DFT results

Formula; Symmetry; Case; Theory; Result
B20 RhSn; -; (001) face, thickness t = 5.1 Å; PET-OMat-S (machine-learned potential); specific surface energy 0.92 J m⁻²
tetragonal HfZrGe2O8; I-4, tetragonal; O_i^{×} defect, 24 atoms per supercell; GGA-PBE; "calculated widest gap in the density of states around EF 4.042 eV; calculated highest occupied to lowest unoccupied eigenvalue gap 4.042 eV"
InAlO3; C2/m; -; GGA-PBEsol; "a-axis lattice constant 12.84 Å; b 3.175 Å; cell parameter along the c axis 5.927 Å; density 5.318 g cm⁻³; average nearest-neighbor distance 1.848 Å; β (conventional cell) 101.3 deg"
CuPt-ordered InGaAs2; R3m; (11-20) surface, 12.5 Å film; PBE+D3(BJ); valence band maximum below the vacuum level 4.86 eV